At the HSE06 level, BaMoSbO6(11-20) surface (No. 149) (8.1 Å thick film) shows a mean density of states in a window of roughly ±0.2 eV centred on EF of 0.192 states/eV per atom.
According to HSEsol, RhAl8 (I4/mmm) has a mean density of states in a window of roughly ±0.2 eV centred on EF of 0.415 states/eV per atom.
According to HSE06, a (010) film of Zr2O (about 8 Å thick, with Ti for the outermost Zr) has a mean density of states in a window of roughly ±0.2 eV centred on EF of 0.243 states/eV per atom, a spin polarization around the Fermi energy of 6.86 % and a maximum atom-resolved spin moment of 1.002 μB.
At the r²SCAN+rVV10 level, Hf2TaS3Se3 (No. 146) shows a mean density of states in a window of roughly ±0.2 eV centred on EF of 0.397 states/eV per atom.
According to PBEsol, the (110) face of Ti3NbRu4 intermetallic (No. 123) (10.8 Å thick film) has a mean density of states in a window of roughly ±0.2 eV centred on EF of 0.710 states/eV per atom.
At the BEEF-vdW level, the (010) surface of Au3In5Sb (Imm2) (13.9 Å film) shows a mean density of states in a window of roughly ±0.2 eV centred on EF of 0.438 states/eV per atom.
At the LDA level, the (100) face of Ni7Cu3 intermetallic (No. 12) (12.3 Å thick film) shows a mean density of states in a window of roughly ±0.2 eV centred on EF of 1.519 states/eV per atom, a spin polarization around the Fermi energy of -67.19 % and a maximum atom-resolved spin moment of 0.626 μB.
At the optB86b-vdW level, a (001) surface slab of TiTaSn intermetallic (approximately 7 Å thick, with Pb on the outermost Sn sites) shows a mean density of states in a window of roughly ±0.2 eV centred on EF of 0.728 states/eV per atom.
According to HSE06, the (10-10) face of lanthanum rhodium aluminum germanide La3RhAl3Ge2 (No. 189) (6.2 Å thick film) (remark: doubtful) has a mean density of states in a window of roughly ±0.2 eV centred on EF of 0.462 states/eV per atom.
According to HISS, the (010) surface of YScIr (Pnma) (12.7 Å film) has a mean density of states in a window of roughly ±0.2 eV centred on EF of 0.587 states/eV per atom.
At the HISS level, the (110) face of tungsten arsenide W5As4 (No. 87) (13.6 Å thick film) shows a mean density of states in a window of roughly ±0.2 eV centred on EF of 0.374 states/eV per atom.
At the PBEsol level, the (110) face of Ta5Mo intermetallic (No. 123) (9.2 Å thick film) shows a mean density of states in a window of roughly ±0.2 eV centred on EF of 1.089 states/eV per atom.
According to HSE03, TiNb2Mo3 intermetallic (No. 123) has a mean density of states in a window of roughly ±0.2 eV centred on EF of 0.993 states/eV per atom.
According to BEEF-vdW, the tantalum niobium germanide TaNb2Ge6 (No. 21) has a mean density of states in a window of roughly ±0.2 eV centred on EF of 0.419 states/eV per atom.
At the HSEsol level, the (100) face of LaAg2Al2 intermetallic (No. 129) (11.0 Å thick film) shows a mean density of states in a window of roughly ±0.2 eV centred on EF of 0.561 states/eV per atom.
At the PBEsol+SOC level, the radium lanthanum osmium oxide Ra2LaOsO6 (No. 225) (remark: not the ground state) shows a mean density of states in a window of roughly ±0.2 eV centred on EF of 0.263 states/eV per atom, a maximum atom-resolved spin moment of 1.630 μB and a maximum absolute m_orb over all atomic sites of 0.105 μB.